| Formula | Symmetry | System | Theory | Remark | Result |
|---|---|---|---|---|---|
| Zr2TaVGe2 | Immm, no. 71 | - | MACE-MPA-0 (machine-learned potential) | - | formation energy per atom -0.65 eV per atom |
| C52H46Se4 | P-1, no. 2 | - | HSE06+D3 | doubtful | electron effective mass 7.81 m_0 |
| In2GaP2As | I4mm, no. 107 | - | DFT (LDA) | - | formation energy per atom -0.01 eV per atom |
| CdGd3O | R-3m, no. 166 | - | LDA+U+SOC | - | magnetic moment 0.00 μ_B/atom |
| W3Se4 | P63/m, no. 176 | - | DFT-PBEsol | - | computed electronic band gap 0.00 eV |
| MgNbCu2 | Fm-3m | - | DFT (LDA) | - | C44 106.9 GPa; Voigt-Reuss-Hill Poisson ratio ν_VRH 0.306; vL (polycrystal) 5.889 km/s; polycrystalline transverse sound velocity 3.111 km/s; Debye temperature ΘD from the average sound velocity 429.5 K |
| Ga4N3P | R3m, no. 160 | at 2 GPa | DFT-r2SCAN | - | mean density of states in a window of roughly ±0.2 eV centred on EF 0.049 states/eV per atom |
| CrCoCuCd | P4/nmm, no. 129 | on the lattice of CrCoCuIn | DFT-PBEsol | - | magnetic moment 0.78 μ_B/atom |
| In3Al2As3Sb2 | Imm2, no. 44 | - | mBEEF | - | computed electronic band gap 0.52 eV |
| TaNb4 | C2/m, no. 12 | - | DFT-r2SCAN | - | mass density 10.18 g cm⁻³; average nearest-neighbor distance 2.841 angstrom; cell parameter a 13.64 angstrom; unit-cell edge length b 4.659 angstrom; cell parameter along the c axis 2.864 angstrom; conventional unit-cell parameter β 98.14 ° |
| SbOCl | P4/nmm | on the lattice of SbOBr | rev-vdW-DF2 | - | median energy of optical excitations 5.182 eV |
| TiFe2In | P4/mmm, no. 123 | spins up-up-down-down | DFT-r2SCAN | - | mean density of states in a window of roughly ±0.4 eV centred on EF 0.641 states/eV per atom; maximum local spin moment 2.514 Bohr magnetons |
| HfMnCoSn | F-43m | - | PET-OMat-S (machine-learned potential) | - | lowest zone-centre optic mode frequency (negative when imaginary) 161.7 cm^-1 |
| Ba2Ir4In3Ga | P-4m2 | - | DFT-r2SCAN | - | formation energy per atom -0.33 eV per atom |
| Mg4CdZnS6 | P2/m, no. 10 | at 4 GPa | DFT-r2SCAN | - | electron effective mass 0.33 m_0 |
| UCo2Si2 | Fmmm, no. 69 | +2% biaxial strain in the (001) plane | DFT-PBEsol | - | computed electronic band gap 0.00 eV |